Calculations on orthorhombic KAuO2 (010) grown on monoclinic Ga2O3 (100) with r2SCAN+rVV10 yield a work of interfacial separation of 0.36 J/m2, a minimum interfacial distance of 3.06 Å and a dipole-induced potential shift at the interface of -1.04 eV.
With r2SCAN+rVV10, we obtain for C2/m BiSe2(100) on P4mm PbTiO3(100) a work of interfacial separation of 0.68 J/m2, a minimum interfacial distance of 2.30 Å and a dipole-induced potential shift at the interface of 1.09 eV.